PET-OMat-S (machine-learned potential) gives In₄GaAs₂P₃ (R3m) a bulk modulus of 55 GPa.
PET-MAD-S 1.6 (machine-learned potential) gives Cu₃VS₂Te₂ (Cmm2) a bulk modulus of 42 GPa.
PBEsol predicts that ScAl₂N₃ (Imm2) has a bulk modulus of 179 GPa.
PET-OMAD-S (machine-learned potential) gives Rb₂K₂BeP₂ (R-3m) a bulk modulus of 17 GPa.
r²SCAN gives La₁₀MgCd (I4/mmm) a bulk modulus of 25 GPa.
SevenNet-l3i5 (machine-learned potential) gives LaPdAl₄Ge₂ (R-3m) a bulk modulus of 89 GPa.
PBEsol predicts that Lu2AsTe (R3m) has a bulk modulus of 78 GPa.
MACE-MPA-0 (machine-learned potential) predicts that Ta₅Cr (P4/mmm) has a bulk modulus of 222 GPa.
MACE-MPA-0 (machine-learned potential) predicts that strontium orthosilicate (P2₁/m) has a bulk modulus of 58 GPa.
PET-OMAD-S (machine-learned potential) gives ZrSnS₃Se (C2/m) a bulk modulus of 38 GPa.
PBEsol gives La₂Ni₂Ga (Immm) a bulk modulus of 85 GPa.
PET-OMat-S (machine-learned potential) predicts that Co₃Ag₂Sn (C2/m) has a bulk modulus of 104 GPa.
PBEsol gives Zr4PdZn (P4/mmm) a bulk modulus of 120 GPa.
SevenNet-0 (machine-learned potential) predicts that SrCaO2 (Pnma) has a bulk modulus of 80 GPa.
PBEsol predicts that Ta₃MoAl₂C₂ (P3m1) has a bulk modulus of 203 GPa.
PBEsol predicts that Sc₂NbGaC (P4/mmm) has a bulk modulus of 135 GPa.
PBEsol predicts that LaPt2Al2 (P4/mmm) has a bulk modulus of 129 GPa.
PBEsol predicts that La2InAl (P4/mmm) has a bulk modulus of 54 GPa.
PET-OMat-S (machine-learned potential) predicts that Pb₃CdS₂Se₂ (R3m) has a bulk modulus of 51 GPa.
PET-OMat-S (machine-learned potential) predicts that ZrAu2Ga (Fm-3m) has a bulk modulus of 125 GPa.
PET-OMAD-S (machine-learned potential) predicts that PdAl₂Se₄ (P-42m) has a bulk modulus of 41 GPa.
PBEsol gives Sr₂Ag₃AuAl₆ (P-6m2) a bulk modulus of 80 GPa.
PET-MAD-S 1.6 (machine-learned potential) predicts that LaScPt₂Ga₂ (P-3m1) has a bulk modulus of 94 GPa.
MACE-MPA-0 (machine-learned potential) predicts that Rb₂CdZrO₄ (I-4) has a bulk modulus of 32 GPa.
optPBE-vdW gives La₄SeO₃ (Pm-3m) a bulk modulus of 97 GPa.
HSE06 predicts that RuAu₃ (Pm-3m) has a bulk modulus of 180 GPa.
PET-OMAD-S (machine-learned potential) gives Hf₃NbCN₃ (Pmm2) a bulk modulus of 265 GPa.
PET-OMAD-S (machine-learned potential) predicts that Au₃Zn (P4/mmm) has a bulk modulus of 150 GPa.
PBEsol predicts that Al2SiS (I-42d) has a bulk modulus of 69 GPa.
PET-OMAD-S (machine-learned potential) gives MgAs₂ (I4₁22) a bulk modulus of 37 GPa.
PBEsol gives NbNi₂Mg (P4/mmm) a bulk modulus of 107 GPa.
PBEsol gives half-Heusler HfIrAs a bulk modulus of 178 GPa.